Simulation summary

DFT-PBEsol run on Mg₆LuSc (P-6m2), +5.4% shear, axes [11-20] and [0001] finished: density of electronic states g(E) within roughly 0.2 eV on either side of the Fermi level = 0.856 states/eV per atom, strain-induced change in total energy = 3.635 meV per atom, shear stress τ = 0.989 GPa